Calculated properties

compound, case, functional, remark, mean in-plane stress σ∥ (tension positive) [GPa]
perovskite cell of 8 SrTiO3 units with 4 of its strontium atoms replaced by calcium, "one quasi-random cell, (110) film at 0% biaxial strain, space group Pm", LDA, not checked against measurements; for one orientation of the dopants, 0.5